When the removal of one surface atom as Rh(g) on H-covered Rh(100) at a coverage of 20.9 H atoms/nm², starting from the clean surface (1.15 nm² cell) is calculated with rev-vdW-DF2//r2SCAN+rVV10 (remark: not checked against measurements; an upper bound; r2SCAN+rVV10's magnetism here may be an artefact), the lowest removal energy found among the sites, with any ligands supplied by the surface is 7.78 eV.
When the reaction Ga* + 3 F* + 3 Zn(C2H5)2(g) → Ga(C2H5)3(g) + 3 ZnF(C2H5)(g) at the added Ga atom (originally bonded to 6 F) on GaF3(01-12) with one added GaF3 unit (2.01 nm² cell) is calculated with rev-vdW-DF2//r2SCAN+rVV10 (remark: r2SCAN+rVV10 missed its lab check on which materials etch), the energy change of the overall reaction per etched atom is 1.34 eV.
When an ordered monolayer of the phosphonic acid C6H7O3P (R-PO(OH)2 → RPO3H* + H*, R = phenyl, H* on a surface anion) on clean AlN(10-10) surface (3.24 molecules per nm², 1 per cell) is calculated with optB88-vdW on rev-vdW-DF2 geometries (remark: not checked against measurements; protons moved, so the layer isn't quite the equation's product), the grafting energy per molecule from the vapour onto the ungrafted surface (favourable when negative) is -7.08 eV.
We ran HSE06 on r2SCAN geometries on an O atom (bonded to 1 In, 1 Ga and 2 Zn; 3.21 Å from the defect) at interstitial H (charge -1; as H on metal; nearest metals Zn at 1.6 Å, Zn at 1.7 Å, In at 2.9 Å, In at 2.9 Å and Zn at 3.0 Å) in amorphous In-Ga-Zn oxide (In:Ga:Zn = 1:1:4) (remark: such values missed their lab check; a learned potential made the glass; usually not the lowest form at this charge) and found that its ¹⁷O quadrupolar coupling constant C_Q is 2.04 MHz.
When the etch step (*O)2SiF2 + Cl2(g) → (*O)SiClF2 + *OCl (Cl2 breaking the Si-O back bond; once the site has reacted with 1 HF) on F-terminated α-cristobalite SiO2(101) (4.9 F nm⁻²) (1.63 nm² cell) is calculated with transition-state theory on HSE06-D3(BJ)//r2SCAN+rVV10 with a ωB97M-V cluster correction (remark: r2SCAN+rVV10 missed its lab check on barriers; a higher saddle may lie on the way; a lower path may exist; this method's largest rise lies between other states), the log10(r/s⁻¹) for barrier crossing per vacant site from the gas at 1 Torr and 25 °C is -50.4, the log10(r/s⁻¹) for barrier crossing per vacant site from the gas at 1 Torr and 250 °C is -27.9, the log10(r/s⁻¹) for barrier crossing per vacant site from the gas at 1 Torr and 600 °C is -15.8, the log10 of the rate constant in s⁻¹ for reaction from the adsorbed state at 25 °C is -44.9, the log10 of the rate constant in s⁻¹ for reaction from the adsorbed state at 250 °C is -20.8 and the log10 of the rate constant in s⁻¹ for reaction from the adsorbed state at 600 °C is -8.1.
When amorphous indium zinc oxide (In:Zn = 1:2 in atomic ratio) with interstitial hydrogen (156-atom sample no. 1, Fermi level at the conduction band minimum, against ½H2) is calculated with HISS (remark: a learned potential made the glass; not checked against measurements), the site-minimum formation energy, charge +1 is -0.80 eV and the ΔE_f(q = -1) at the lowest-energy site, with q = -1 limited to the hydride is 0.54 eV.
When the reaction Al(CH3)3(g) → Al(CH3)2* + CH3* (dissociative adsorption; Al(CH3)2 goes to the N atom and CH3 to the In atom) at two bonded surface atoms (bare In and bare N) on InN(11-20) surface without adsorbates (1.40 nm² cell) is calculated with r2SCAN+rVV10, the product-state bond length of the newly formed Al–N bond is 1.81 Å and the product-state bond length of the newly formed C–In bond is 2.17 Å.
We ran ωB97M-V/SMD//B3LYP-D4 on TS2 for cleavage of the Ga–P bond of the GaP model cluster Ga(OH)2(H2O)-PH2 by H3PO4 in water (4 further explicit waters, etchant at 1 mol/L, a path on which the metal first binds the new group; at this point: H transfer) and found that its WBI of the Ga–P bond to the leaving group is 0.77, its IAO net charge q(Ga) of the central atom is 1.12 e and its IAO partial charge of the leaving phosphorus atom is 0.02 e.
We ran r²SCAN on an O atom (bonded to 2 In and 1 Zn; 3.86 Å from the defect) at interstitial H (charge -1; as a hydroxyl; nearest metals In at 2.4 Å, In at 2.7 Å, In at 2.8 Å, In at 2.8 Å and Zn at 3.2 Å) in amorphous indium-zinc oxide (5:1 In:Zn) (remark: such values missed their lab check; a learned potential made the glass; it may ionize in a larger cell; metals trap two of the electrons, and in HSE06 such forms are almost never as stable as charge +1; includes a lasting rearrangement of the glass) and found that its ¹⁷O quadrupolar coupling constant C_Q is 2.31 MHz and its quadrupolar asymmetry parameter η_Q is 0.74.
We ran HSE06 on a gold dopant on a zirconium site in baddeleyite (zirconium dioxide) (net spin 1 μB at charge -4 and 0 μB at charge -5) (remark: it has rearranged away from the named sites; one charge is never the lowest (negative U); an unsure charge correction; such values missed their lab check) and found that its structural relaxation energy of the q = -4 state from the atomic positions of the q = -5 state is 1.16 eV, its Huang–Rhys factor in charge state -4, starting from the geometry of charge state -5 is 53, its effective phonon energy at charge -4, -4/-5 configuration coordinate is 18 meV, its structural relaxation energy of the q = -5 state from the atomic positions of the q = -4 state is 1.49 eV, its Huang–Rhys factor in charge state -5, starting from the geometry of charge state -4 is 55 and its effective phonon energy at charge -5, -4/-5 configuration coordinate is 24 meV.
When an O atom (bonded to 1 In and 2 Ga; 3.91 Å from the defect) at interstitial H (charge -1; as a hydroxyl; nearest metals Ga at 2.4 Å, In at 2.7 Å, Ga at 2.8 Å, Ga at 3.0 Å and Ga at 3.0 Å) in amorphous In-Ga-Zn oxide (In:Ga:Zn = 3:2:1) is calculated with LAK on r2SCAN geometries (remark: such values missed their lab check; a learned potential made the glass; metals trap two of the electrons, and in HSE06 such forms are almost never as stable as charge +1), the ¹⁷O quadrupolar coupling constant C_Q is 2.31 MHz.
When the band of the umbrella of CH3 bonded to Si (2 modes per cell) at the reacting site before the step O-H* + O-SiMe2(NMe2)* → (O)2SiMe2* + HNMe2 (earlier: SiMe2(NMe2)2 binds at O-H and loses NMe2 as HNMe2) on hydroxylated α-Al2O3(0001) surface with 15.3 bridging OH groups per nm² (1.4 nm² cell) is calculated with PBEsol (remark: not checked against measurements), the IR intensity per cell with the field normal to the surface is 19 km/mol.